lead polonide(001) (Fm-3m), 9.9 Å film; TASK; electron affinity χ 3.2 eV
Ca2ZrO4 (Pbam), (010) surface, 4.9 Å film; SCAN+rVV10; electron affinity χ 1.4 eV
CoSb2O3Br2 (P-1), free-standing 2D crystal, 2 layers; HSE06 (remark: not the ground state); electron affinity χ 3.4 eV
Ga2GeTe(110) (I-42d), 4.2 Å film; WC; electron affinity χ 3.8 eV
K2AgVCl6 (P-3m1), (10-10) surface, 5.9 Å film; r2SCAN; electron affinity χ 4.4 eV
CdSe (Pmmn), (100) surface, 8.6 Å film; HISS; electron affinity χ 4.1 eV; vs measured: CdSe (hexagonal, P63mc): electron affinity = 4.95 eV
CaZrNi2Sb2(11-20) (R3m), 6.5 Å film; PBEsol; electron affinity χ 3.9 eV
Ag3PTe4(100) (Pmn21), 8.7 Å film; vdW-DF; electron affinity χ 3.3 eV
silicon monotelluride (Cmc21), free-standing 2D crystal, 2 layers; rev-vdW-DF2; electron affinity χ 4.2 eV
Cs4TeHI(100) (I4mm), 5.6 Å film; HSE06; electron affinity χ 0.8 eV
beta-strontium cyanamide(10-10) (R-3m), 3.4 Å film; PBEsol; electron affinity χ 2.6 eV
Ge2SnF8, neutral F vacancy (site 1 of 3) in a sheet, 33-atom cell; vdW-DF2 (remark: doubtful); electron affinity χ 5.6 eV
CuHfNS(11-20) (R-3m), 3.6 Å film; HSE06; electron affinity χ 4.0 eV
Sb2AsS2 (C2/m), sheet, 3 layers; rVV10; electron affinity χ 4.0 eV
Rb2MoO2S2(001) (C2/c), 8.4 Å film; PBEsol; electron affinity χ 3.3 eV
YGaI4 (C2/m), sheet, 2 layers; HSE06; electron affinity χ 3.7 eV